Computed values

With LAK on r2SCAN geometries, we obtain for an O atom (bonded to 1 In, 1 Ga and 1 Zn; 2.86 Å from the defect) at interstitial H (charge -1; as H on metal; nearest metals Zn at 1.7 Å, Ga at 1.7 Å, Zn at 2.7 Å, Ga at 3.2 Å and Ga at 3.2 Å) in amorphous InGaZnO4 (remark: such values missed their lab check; a learned potential made the glass; usually not the lowest form at this charge) a ¹⁷O quadrupole coupling constant (C_Q) of 4.34 MHz.